Calculated properties

Calculations on Ba₂ScAgO₄ in P4/mmm, tetragonal with PBEsol yield a C13 of 45.09 GPa, a C33 of 202.4 GPa, a C44 of 14.15 GPa and a Poisson's ratio from the Hill-averaged bulk and shear moduli of 0.331.
With M06-SX, we obtain for B2AsP in P-4m2 (3 + 3 superlattice) a computed band gap of 1.54 eV.
With PBEsol, we obtain for Ga3BP4 in P-4m2 an electron effective mass m* of 0.32 m_0.
With HSE06, we obtain for Ga₄AlBN₆ in R3, rhombohedral (under an applied pressure of 4 GPa) a computed minimum direct energy gap of 4.235 eV.
With PET-OMAD-S (machine-learned potential), we obtain for PdIn2 in Fm-3m a Poisson's ratio from the Hill-averaged bulk and shear moduli of 0.386, a polycrystalline longitudinal sound velocity of 3.539 km/s, a vt (polycrystal) of 1.526 km/s and an elastic Debye temperature θD of 184.8 K.
Calculations on LuFCl₂ in C2/c, monoclinic with PET-MAD-S 1.6 (machine-learned potential) yield an E_form of -3.16 eV per atom.
With r2SCAN, we obtain for Ba₃Ti₂O₇ in Fmm2, orthorhombic a wavenumber of the lowest-lying optical phonon at the Brillouin zone centre (negative if imaginary) of 79.03 cm-1, an average ε∞ of 4.876 and a directionally averaged long-wavelength refractive index of 2.208.
Calculations on Fr2AgSbBr2Cl4 in I4/mmm with TM yield an E_form of -1.35 eV per atom.
Calculations on ZrRhBi in F4̄3m, cubic (+2% (001) biaxial strain) with PBEsol yield a wavenumber of the lowest-lying optical phonon at the Brillouin zone centre (negative if imaginary) of 148.6 cm-1.
Calculations on Ba₂NF in R3̄m, rhombohedral (under an applied pressure of 8 GPa) with PBEsol yield a volume per atom of 19.9 A^3/atom.
Calculations on ordered Cd₀.₂Hg₀.₆Zn₀.₂S in R3m, rhombohedral with r²SCAN+rVV10 yield a volume per atom of 24.2 A^3/atom.
With HSE06, we obtain for Y₂ZnIn in P4/mmm, tetragonal a C13 of 48.41 GPa, a C33 of 93.01 GPa, a C44 of 58.90 GPa, a Poisson's ratio from the Hill-averaged bulk and shear moduli of 0.239, a polycrystalline longitudinal sound velocity of 4.370 km/s and a vt (polycrystal) of 2.561 km/s.